C on O's site with added H near the interface of amorphous SiO2 on amorphous InGaZnO4 (6.4 Å into the amorphous InGaZnO4 from interface 2) was studied in HSE06 hybrid DFT (remark: one site in one model; shallow levels aren't counted; includes a wider rearrangement of the stack; its depth differs with its charge), where its equilibrium trap charge state with E_F at E_v of a-InGaZnO4 equals 7 e and its q at E_F = E_CBM of amorphous InGaZnO4 equals 5 e.